gas-phase dissociative electron attachment e⁻ + SiCl3(dmp) → SiCl2(dmp)⁻ (as loosely held pieces) + Cl, dmp: 3-dimethylaminopropyl by ωB97M-V//ωB97X-D3(BJ) (remark: not checked against measurements) → 0 K thermochemical threshold energy 2.58 eV
otherwise H-saturated Si(001)(2×1) containing rebonded SB steps, reaction Si4H10(g) → Si2H5* + Si2H5* (dissociative adsorption) at two neighbouring rebonded atoms at a step's foot (bare Si and bare Si), lateral cell area of 4.73 nm² by RPBE//r²SCAN+rVV10 (remark: r2SCAN+rVV10 missed its lab check on barriers; a barrierless path may exist; a lower path may exist) → forward reaction barrier from the adsorbed state 0.31 eV, apparent activation energy (TS relative to the separated reactants) 0.51 eV, reverse activation energy 2.12 eV, overall activation energy, largest rise from any state to a later one 0.51 eV
t-phase HfO<sub>2</sub> (P42/nmc) with 6.25% Eu (cation-site basis) and 1.56% compensating O vacancies (O-site basis), zero external stress, random alloy modelled by one Hf<sub>30</sub>Eu<sub>2</sub>O<sub>63</sub> SQS by DFT (PBEsol) (remark: not checked against measurements; the tetragonal cell is distorted, and is tetragonal only on average; 4f levels left out) → theoretical VBM–CBM gap (counting any defect levels) 4.34 eV
clean Cu(111), reaction [C5HF6O2]* + Hf(NMe2)4 → NMe2* + [C5HF6O2]Hf(NMe2)3* (Hf(NMe2)4 = tetrakis(dimethylamido)hafnium) at a full inhibitor layer of hexafluoroacetylacetone (enol) (bound by Hhfac → C5HO2F6* + ½ H2; 2.7 per nm²), less one molecule per cell,, supercell area 1.48 nm², p<sub>gas</sub> = 10 Pa by transition-state theory on rev-vdW-DF2//r²SCAN+rVV10 (remark: not checked against measurements; the product can fall back, so it assumes a further step that takes 1 s; with estimated vibrations) → lg(r<sub>net</sub> / s⁻¹) per site, competing pathways excluded, T = 150 °C -9.7, lg(r<sub>net</sub> / s⁻¹) per site, competing pathways excluded, T = 250 °C -11.4, lg(r<sub>net</sub> / s⁻¹) per site, competing pathways excluded, T = 350 °C -12.5
gaseous MoH2Cl3, name: trichlorodihydridomolybdenum by B2GP-PLYP-D3(BJ)//ωB97X-D3(BJ) (remark: not checked against measurements) → vertical ionization potential 8.81 eV, AIE (cation rearranges) 8.35 eV, electron affinity (vertical) 1.85 eV, adiabatic EA 2.54 eV, anion VDE 3.22 eV
Hf-site Ta in free-standing 1T-HfSe<sub>2</sub> single layer by rev-vdW-DF2 (remark: a lower bound, as the guest's own compounds aren't counted; not checked against measurements) → formation energy in charge state 0, Hf-rich conditions, with Ta in equilibrium with bcc Ta 2.11 eV, formation energy in charge state 0, Se-rich conditions, with Ta in equilibrium with bcc Ta -1.71 eV
gas-phase reaction RuO4 + Si(NH2)(OSiH3)3 → RuO3(OSi(OSiH3)3)(NH2), second reactant: a molecular model of an amino group on oxide; surface modeled: silicon oxynitride by transition-state theory with Eckart tunneling on ωB97M-V//ωB97X-D3(BJ) (ωB97X-V for some structures) (remark: not checked against measurements; one step's saddle wasn't found in DFT) → log₁₀ of the rate coefficient in cm³ molecule⁻¹ s⁻¹ at 100 °C in the high-pressure limit -27.5, log₁₀ of the rate coefficient in cm³ molecule⁻¹ s⁻¹ at 200 °C in the high-pressure limit -25.2, log₁₀ of the rate coefficient in cm³ molecule⁻¹ s⁻¹ at 300 °C in the high-pressure limit -23.6, log₁₀ of the rate coefficient in cm³ molecule⁻¹ s⁻¹ at 400 °C in the high-pressure limit -22.5
interstitial H in amorphous In-Ga-Zn oxide (In:Ga:Zn = 2:3:1), 174-atom sample no. 5 by HISS (remark: a learned potential made the glass; the activation energy is too high, to judge by measurements; the highest saddle's energy is only estimated) → long-range E<sub>m</sub> from the lowest-energy site in the +1 charge state 1.71 eV
stepped Mo(110) with a single Mo adatom and a close-packed step having Ti at every second edge position by transition-state theory on RPBE with PBEsol's prefactor (remark: the same calculation in r2SCAN+rVV10 missed its lab check on barriers; the adatom is metastable, as it's lower once it enters or rearranges the surface; the added element's arrangement is assumed; the prefactor is assumed, and may be tenfold off) → exchange rate per path for step descent at 25 °C 1.1 s⁻¹, exchange rate per path for step descent at 100 °C 310 s⁻¹, exchange rate per path for step descent at 250 °C 200000 s⁻¹, exchange rate per path for step descent at 400 °C 7.4e+06 s⁻¹
Al<sub>0.75</sub>Sc<sub>0.25</sub>N (wurtzite), B content 8.33% of cation sites, (0001) film, in-plane biaxial strain 0%, a single quasi-random Al<sub>32</sub>Sc<sub>12</sub>B<sub>4</sub>N<sub>48</sub> configuration by DFT (PBEsol) (remark: the same calculation in HSE06 missed its lab check) → theoretical VBM–CBM gap (counting any defect levels) 2.18 eV
BaTiO<sub>3</sub> with the perovskite structure, (001) epilayer with -3% biaxial strain, sp. gr. P4mm by HSE06 on r²SCAN+rVV10 geometries (remark: not checked against measurements) → theoretical VBM–CBM gap 3.41 eV
Al<sub>2</sub>O<sub>3</sub>, recoil event initiated on the oxygen sublattice, corundum-type, 4-fold Al coordination, 190-atom cell, T = 0 K, launched along [-0.57 1 -0.43 -0.25] at 48° to the vector to a bonded neighbor, aimed to pass 1.1 Å from the O atom 4.5 Å ahead by r²SCAN molecular dynamics (remark: this method missed its lab check in oxides) → threshold displacement energy for any permanent damage 31.1 eV, E<sub>d</sub> (Frenkel defect, not necessarily of the primary knock-on atom) 31.1 eV
zero-bias junction of w-GaN(0001) with Ti-terminated TiN(111) on both sides, abrupt monodomain MFM stack, film of 8 cation layers, rs-TiN strained to its lattice, layers numbered from tail to head of P by r²SCAN+rVV10 (remark: not checked against measurements; the electrode is strained by up to 6.6%) → cation–anion polar displacement along the film normal in cation plane 1 0.64 Å, cation–anion polar displacement along the film normal in cation plane 2 0.65 Å, cation–anion polar displacement along the film normal in cation plane 3 0.65 Å, cation–anion polar displacement along the film normal in cation plane 4 0.65 Å, cation–anion polar displacement along the film normal in cation plane 5 0.65 Å, cation–anion polar displacement along the film normal in cation plane 6 0.65 Å
a-In–Ga–Zn–O with cation ratio In:Ga:Zn = 2:2:1, O atom (bonded to 2 In and 1 Ga at 1.85 to 2.16 Å), sample 7, generated by quenching, no defect introduced by r²SCAN with semicore states (remark: such values missed their lab check; a learned potential made the glass) → nuclear quadrupole coupling constant C_Q of ¹⁷O 4.20 MHz
gas-phase protolysis Si(CH3)3(N(CH3)2) + CH3OH → Si(CH3)2(N(CH3)2)(OCH3) + CH4 by PBE0-D3(BJ)//ωB97X-D3(BJ) (remark: the same calculation in ωB97M-V missed its lab check on activation energies) → enthalpic barrier at 298 K from infinitely separated reactants along the singlet reaction path 169.6 kJ/mol
baddeleyite (ZrO<sub>2</sub>), C interstitial (C<sub>i</sub>), ground-state configuration along the migration path by HSE06 hybrid DFT (remark: not checked against measurements) → defect relaxation volume in charge state -2 at E<sub>F</sub> = E<sub>VBM</sub> 9.5 Å3, relaxation volume for q = -2, E<sub>F</sub> at the CBM 10.6 Å3
Si<sub>4</sub>O<sub>5</sub>N<sub>2</sub> with an amorphous structure, one Xe atom, energetically preferred site in one glass model, centered 2.58 Å from the nearest atom of the unperturbed network, closest approach Xe–O at 2.91 Å, guest at rest by r²SCAN+rVV10 (remark: a learned potential made the glass) → ω<sub>harm</sub> of the guest (highest mode, fixed host) 120 cm^-1, harmonic vibrational frequency of the guest's 2nd highest mode with the glass atoms frozen 80 cm^-1, 3rd highest harmonic frequency from the guest-only partial Hessian 60 cm^-1
zinc-blende GaAs (F-43m), O-B pair (O<sub>As</sub>–B<sub>Ga</sub>), charge +1, atom: B with 1 O at 1.32 Å and 2 As at 2.15 Å, part of the defect by PBEsol ΔSCF on r²SCAN geometries (remark: such values missed their lab check, which had only other elements; one k-point can split like atoms by about 0.3 eV) → ΔE<sub>B</sub>(B 1s) relative to B_Ga (q = 0) 0.73 eV
Fe adatom on freestanding 1T-PtSe<sub>2</sub> (monolayer) with an isolated Pt vacancy, adsorption site on approach from below by r²SCAN+rVV10 (remark: the atom pulls one of the sheet's from its place) → net Bader charge of Fe 0.75 e, local magnetic moment on the Fe atom from Hirshfeld partitioning 3.09 μ_B, total spin magnetic moment 2 μ_B, nearest-neighbour Fe–Se distance 2.41 Å, nearest-neighbour Fe–Pt distance 2.42 Å
gas-phase reaction PMe2(SiMe3) → PMe2 + SiMe3 by PBE0-D3(BJ) → bond dissociation energy at 298 K (as an enthalpy) 289.1 kJ/mol, ΔrS(298 K, 1 bar) 177 J/(mol K)
Pca2₁ HfO<sub>2</sub> with 12.5% Sm on cation sites, compensated by vacancies on 3.12% of O sites, zero external stress, random alloy modelled by one Hf<sub>28</sub>Sm<sub>4</sub>O<sub>62</sub> SQS by r2SCAN meta-GGA (remark: not checked against measurements) → unit-cell edge length a 5.283 Å, b 5.084 Å, unit-cell parameter c 5.141 Å
a-InGaZnO<sub>4</sub> obtained at a quenching rate of 3 K ps⁻¹, O atom (bonded to 1 In, 2 Ga and 1 Zn at 1.86 to 2.23 Å), sample 7, generated by quenching, no defect introduced by HSE06 on r²SCAN geometries (remark: such values missed their lab check; a learned potential made the glass; the sign means little, as η is near 1) → nuclear quadrupole coupling constant C_Q of ¹⁷O 3.23 MHz
Si0.5Ge0.5(100)-(2×1), with one H on each dimer atom, O atom (bonded to 2 Si of the surface) of adsorbed atomic O, coverage 0.82 per nm² by r²SCAN+rVV10 (remark: one random arrangement of the alloy; a bond of the surface opens) → shortest O–Si_surf bond distance 1.64 Å, largest O(adsorbate)–Si(surface) bond distance 1.65 Å, height z (z = 0 at the top heavy atom of the adsorbate-free surface) -0.1 Å
C (Fd-3m), recoiling C atom, bonded to 4 C, 184-atom cell at 0 K, kicked along [-1 -0.52 -0.09], 43° from pointing at a bonded neighbour, on a line that passes 0.8 Å from the C atom 2.4 Å ahead, one trajectory after a recoil of 39.1 eV by r²SCAN molecular dynamics → kinetic energy of the primary knock-on atom at 271.33 fs 0.17 eV
the gas-phase dissociative electron attachment e⁻ + CHF2CN → CHF2⁻ + CN, parent molecule: difluoroacetonitrile by PBE0-D3(BJ)//ωB97X-D3(BJ) (remark: not checked against measurements) → 0 K thermochemical threshold energy 4.38 eV
Pd adatom on a freestanding 1T-phase HfS<sub>2</sub> monolayer by HSE06 hybrid DFT (remark: a hybrid suits the metal reservoir poorly; not checked against measurements) → formation energy of the neutral defect relative to bulk fcc Pd 0.22 eV
bare (0001) β-Si<sub>3</sub>N<sub>4</sub>, surface N atom (bonded to 2 Si, and to Si of the adsorbate; 0.1 Å below the adsorbate-free surface's top heavy atom) beside the adsorbed product of the step SiMe3(NMe2) → SiMe3* + NMe2*, adsorbate coverage of 0.67 per nm² by r²SCAN on r²SCAN+rVV10 geometries (remark: the surface is metastable, as it has a lower form; the product may have lower forms) → ground-state QTAIM charge of N -2.29 e, Bader charge of N with the core hole (hole charge included) -1.72 e
germanium (100)-(2×1) with a single chlorine on each dimer atom, etch step (*Ge)2GeCl2 + Cl(g) → (*Ge)GeCl3 + *Ge• (Cl• breaking the Ge-Ge back bond; once the site has reacted with 1 Cl2), A = 1.28 nm² per surface cell by rev-vdW-DF2//r²SCAN+rVV10 (remark: not checked against measurements; includes the strain of a crowded layer; its electronic state is in doubt; the path was followed in a higher electronic state; without the halogen atom's spin-orbit coupling) → energy of the product relative to the separated reactants -2.22 eV
gas-phase reaction Mo(CO)5(NMe3) → Mo(CO)4(NMe3) + CO by ωB97M(2)//PBE0-D3(BJ) (remark: this method missed its lab check) → bond dissociation energy at 298 K (as an enthalpy) 149.2 kJ/mol
the aqueous oxidation of the Si-Ge bond of Si(OSiH3)2(GeH3)-GeH3 (a cluster model of SiGe under its native oxide) by peracetic acid, 3 further explicit waters, etchant at 1 mol/L, multistep oxidation by LC-ωPBE-D3(BJ)/SMD//B3LYP-D4 (remark: this method missed its lab check) → Gibbs energy change ΔG for forming the prereaction complex from the separated reactants at 25 °C 23.5 kJ/mol, ΔG(separated reactants → intermediate adduct) at 25 °C 64.1 kJ/mol, Gibbs energy of the second transition state relative to the separated reactants (Ge-O forms, Si-Ge breaks, O-O breaks and 2 H transfers, 25 °C) 94.4 kJ/mol, free energy of the product complex with respect to the isolated reactants at 25 °C -449.9 kJ/mol
reaction Ti(CH3CH(CH3)O)4(NH)* → Ti(CH3CH(CH3)O)3(NH)* + CH3CH(CH3)O* on N/Ti-terminated TiN(100) by harmonic transition-state theory on optB88-vdW//rev-vdW-DF2 (remark: the same calculation in rev-vdW-DF2 missed its lab check on barriers) → log10(k<sub>f</sub>/s⁻¹) at 200 °C 2.3, log10(k<sub>f</sub>/s⁻¹) at 300 °C 4.2, log10(k<sub>f</sub>/s⁻¹) at 400 °C 5.5, log10 of the backward rate constant in site⁻¹ s⁻¹ at 300 °C and unit coverages 3.8
polar Pca2₁ phase of ZrO<sub>2</sub> with 6.25 cat.% Sc and 6.25 cat.% Ta, 0 GPa, Zr<sub>28</sub>Sc<sub>2</sub>Ta<sub>2</sub>O<sub>64</sub> quasirandom supercell, single configuration, single domain, 1-axis on the long axis, 3-axis on the polarization vector as defined from cubic fluorite by HSE06 hybrid DFT (remark: not checked against measurements) → stiffness coefficient C44 89 GPa, stiffness coefficient C55 81 GPa, stiffness coefficient C66 120 GPa